Calculated properties

r2SCAN run on (01-12) Sc₂MgNa₂Te₅ surface (P3m1, #156) finished: surface energy = 0.38 J/m²